First-principles data

formula, symmetry, theory, elastic constant C44 [GPa], Poisson's ratio (Hill average), longitudinal speed of sound in a polycrystal [km/s], transverse speed of sound in a polycrystal [km/s], elastic Debye temperature [K]
BiCa4ITe2, I4/mmm, PET-MAD-S 1.6 (machine-learned potential), 17.07, 0.236, 3.768, 2.215, 226.7